DFT results

With PBEsol, we obtain for the Al2Se3 analogue of monolayer α-In2Se3 (in a form with sixfold metals and the middle anion off-centre, on its own relaxed lattice) (remark: not checked against measurements) an energy relative to the polar form of -8.57 meV per 5-atom cell.
Calculations on monolayer Al2SeTe2 in the α-In2Se3 structure with atomic sequence Te–Al–Se–Al–Te from bottom to top (in a form with sixfold metals and the middle anion centred (AbCaB), on its own relaxed lattice) with r²SCAN+rVV10 (remark: not checked against measurements) yield an energy relative to the polar form of 526.74 meV per 5-atom cell.
With r²SCAN+rVV10, we obtain for monolayer In2SSe2 in the α-In2Se3 structure with atomic sequence Se–In–S–In–Se from bottom to top (in a form with sixfold metals and the middle anion off-centre, on its own relaxed lattice) (remark: not checked against measurements) an energy relative to the polar form of 27.70 meV per 5-atom cell.
Calculations on monolayer In2S2Se in the α-In2Se3 structure with atomic sequence S–In–Se–In–S from bottom to top (octahedrally coordinated cations with a centred middle anion (AbCaB), lattice of the polar phase) with LDA (remark: not checked against measurements) yield an energy relative to the polar form of -80.70 meV per 5-atom cell.
Calculations on monolayer In2Se2Te in the α-In2Se3 structure with atomic sequence Se–In–Te–In–Se from bottom to top (octahedrally coordinated cations with a centred middle anion (AbCaB), lattice of the polar phase) with LDA (remark: not checked against measurements; rough, as the gap is nearly or fully closed; the gap closes away from the polar form, so it's sensitive to the k-mesh) yield an energy relative to the polar form of -69.12 meV per 5-atom cell.